{"formula": "BeNa2B2O5", "sg": "No. 15", "case": "F-for-O substitution (FO), 8f (0.17, 0.09, 0.87), growth conditions giving the lowest defect formation energy", "xc": "r2SCAN with HSE06 band edges", "E_f(q = +1, EF = E_VBM) [eV]": -2.57, "E_f(q = 0, EF = E_VBM) [eV]": 2.83, "E_f(q = -1, EF = E_VBM) [eV]": 7.33}
{"formula": "AgBaSF", "sg": "No. 129", "case": "missing Ag atom (VAg)", "xc": "DD-RSH-CAM", "(-1/0) charge transition level above the VBM [eV]": 0.07, "(-1/0) charge transition level below the CBM [eV]": 3.28}